Calculated properties

1. Ca3MnReO7 (I4mm): revPBE (remark: doubtful) magnetic moment 0.3 Bohr magnetons per atom
2. Pb2TiMnO6 (P4/mmm), -2.4% uniaxial strain along [110]: DFT-LDA magnetic moment 0.3 Bohr magnetons per atom